Computed values

HSi (P$\bar{3}$m1, #164), -2% biaxial strain in the (0001) plane; r2SCAN+D3(BJ) (remark: without LO-TO splitting); maximum zone-center phonon frequency (no LO-TO splitting): 2206 1/cm
CoF2 (P42/mnm), on the lattice of MnF2; DFT (PBEsol) (remark: without LO-TO splitting); maximum zone-center phonon frequency (no LO-TO splitting): 390 1/cm